Calculated properties

VW2MoSi8 [P4/mmm] | r2SCAN meta-GGA (remark: doubtful: it includes the strain energy of another functional's geometry) | ΔEf -0.37 eV/atom